Calculated properties

PBE run on VC in P63/mmc (remark: without LO-TO splitting) finished: top optical phonon = 722 cm⁻¹
MACE-MPA-0 (machine-learned potential) run on BaZr3O6 in P4/mmm (remark: without LO-TO splitting) finished: top optical phonon = 734 cm⁻¹
PBEsol run on CdZnSSe in P3m1, -2.4% uniaxial strain along [0001], other dimensions held (remark: without LO-TO splitting) finished: top optical phonon = 292 cm⁻¹
PBEsol run on Bi2Te2Se, 2D sheet, -1% biaxial strain in its plane (remark: without LO-TO splitting) finished: top optical phonon = 163 cm⁻¹